Computed values

According to r2SCAN, sulfoapatite Ba<sub>10</sub>O<sub>24</sub>P<sub>6</sub>S has a crystal density of 4.68 g/cm^3, an energy above the convex hull of competing phases of 11 meV/atom and a cohesive energy of the solid of 5.83 eV per atom.

At the r2SCAN+rVV10 level, orthorhombic AlAs<sub>3</sub>Mn<sub>3</sub> (C222<sub>1</sub>, #20) shows a crystal density of 4.69 g/cm^3, an energy above the convex hull of competing phases of 87 meV/atom and a cohesive energy of the solid of 3.71 eV per atom.

According to r2SCAN+rVV10, SnPo (Fm-3m) has a crystal density of 8.07 g/cm^3, an energy above the convex hull of competing phases of -36 meV/atom, a cohesive energy of the solid of 3.10 eV per atom and a DOS at the Fermi level of 0.01 per eV per atom.

According to r2SCAN+rVV10, Ga2TaTe5 (Amm2) has a crystal density of 7.25 g/cm^3, an energy above the convex hull of competing phases of 150 meV/atom, a cohesive energy of the solid of 3.61 eV per atom and a DOS at the Fermi level of 0.34 per eV per atom.

According to r2SCAN, tetragonal Cr<sub>2</sub>GaGe (P4/nmm, #129) has a crystal density of 6.67 g/cm^3, an energy above the convex hull of competing phases of 56 meV/atom, a cohesive energy of the solid of 3.44 eV per atom and a DOS at the Fermi level of 0.29 per eV per atom.

At the r2SCAN level, Sc4Ni2In3Si (Pmm2) shows a crystal density of 5.88 g/cm^3, an energy above the convex hull of competing phases of 93 meV/atom, a cohesive energy of the solid of 4.30 eV per atom and a DOS at the Fermi level of 0.47 per eV per atom.

According to r2SCAN, rhombohedral Al<sub>5</sub>F<sub>9</sub>O<sub>3</sub> (R-3c, #167) has a crystal density of 3.53 g/cm^3 and a cohesive energy of the solid of 5.61 eV per atom.

According to r2SCAN, monoclinic CKN (C2/m, #12) has a crystal density of 1.67 g/cm^3, an energy above the convex hull of competing phases of 175 meV/atom and a cohesive energy of the solid of 4.74 eV per atom. As measured, CKN (Fm-3m) has a density of 1520 kg/m³ (289 K).